DFT results

[r2SCAN+rVV10] freestanding ZrO₂ membrane with (001) faces and 6 cation layers, derived from the tetragonal P42/nmc polymorph, indexed with a = 3.6 Å, b = 3.6 Å, c = 5.2 Å, 1 × (O → 2 F) per 26 Å² surface cell on each side (remark: not checked against measurements; the film left that phase as it relaxed, and what it became depends on the search): excess normal force per unit width per face along the 5.08 Å cell edge (positive in tension) = -5.40 N/m, excess stress per surface transverse to the 5.08 Å cell edge (positive values tensile) = -4.72 N/m, absolute in-plane excess shear stress per surface parallel to the 5.08 Å cell edge = 1.18 N/m